Simulation summary

crystal & symmetry & case & theory & substitution energy E$_{sub}$ [eV] \\
\hline
BiAgYb & P6$_{3}$mc, #186 & arsenic-on-bismuth substitution (AsBi), sublattice concentration 1/12 & DFT (r2SCAN) & -0.51 \\